Calculated properties

According to RPBE ΔSCF on r²SCAN+rVV10 geometries, a surface Pt atom (bonded to 9 Pt, and to Cl of the adsorbate; level with the adsorbate-free surface's top heavy atom; one of 6 alike) beside the adsorbed product of the step MoO2Cl* → MoO2* + Cl* (earlier: MoO2Cl2 dissociates at its bond to Cl) on clean (111) surface of platinum (adsorption density 0.94 nm⁻²) (remark: its lab check passed, but had no case like this; the program warned about the relaxation's electronic state; the product may have lower forms) has a Pt 4f7/2 binding energy (referenced to the Fermi level, calibrated to one measured line) of 70.98 eV and a platinum 4f7/2 core-electron binding energy shift (ΔCEBE) from the same level in the substrate of -0.08 eV.